Task: estimate the r2SCAN result for the francium potassium chromium hydride Fr2KCrH6 (space group #225).
Answer: sizes of spin moments (with spin-orbit coupling, Cr) 2.21 μB

Task: estimate the r2SCAN result for the manganese hafnium nitride MnHf3N4 (space group #139).
Answer: sizes of spin moments (with spin-orbit coupling, Mn) 3.96 μB

Task: estimate the r2SCAN+U result for the chromium protactinium fluoride CrPaF6 (space group #139).
Answer: sizes of spin moments (with spin-orbit coupling, Cr) 3.13 μB, sizes of spin moments (with spin-orbit coupling, Pa) 0.78 μB and net spin moment (with spin-orbit coupling) 4.94 μB per formula unit

Task: estimate the r2SCAN+U result for the strontium iron platinum oxide Sr4FePtO8 (space group #65).
Answer: sizes of spin moments (with spin-orbit coupling, Fe) 3.72 μB, sizes of spin moments (with spin-orbit coupling, Pt) 0.19 μB and net spin moment (with spin-orbit coupling) 4.78 μB per formula unit

Task: estimate the r2SCAN result for Cu4Te5O12Cl4 (space group P4/n).
Answer: sizes of spin moments (with spin-orbit coupling, Cu) 0.64 μB

Q: What does r2SCAN give for Gd3Mg3AuTl2 intermetallic (space group #189)?
A: The sizes of spin moments (with spin-orbit coupling, Gd) is 7.15 μB.

Task: estimate the r2SCAN result for BiScNpO6 (space group P-31c).
Answer: sizes of spin moments (with spin-orbit coupling, Np) 0.94 μB and net spin moment (with spin-orbit coupling) 0.94 μB per formula unit

Task: estimate the r2SCAN result for the cerium palladium antimonide Ce2Pd9Sb3 (space group #63).
Answer: sizes of spin moments (with spin-orbit coupling, Ce) 0.94 μB

Task: estimate the r2SCAN+U+rVV10 result for the thallium lead cobalt chloride TlPbCoCl5 (space group #15).
Answer: sizes of spin moments (with spin-orbit coupling, Co) 2.59 μB

Q: What does r2SCAN+U give for the lead cobalt osmium oxide PbCoOsO6 (space group #149)?
A: The sizes of spin moments (with spin-orbit coupling, Os) is 0.41 μB.

Q: What does r2SCAN give for the lithium barium plutonium oxide LiBa4Pu3O12 (space group #12)?
A: The sizes of spin moments (with spin-orbit coupling, Pu) is 2.50 μB and the net spin moment (with spin-orbit coupling) is 2.85 μB per formula unit.

Q: What does r2SCAN+U give for the manganese iron tantalum oxide Mn2FeTaO6 (space group #146)?
A: The sizes of spin moments (with spin-orbit coupling, Mn) is 4.15 μB and the sizes of spin moments (with spin-orbit coupling, Fe) is 3.94 μB.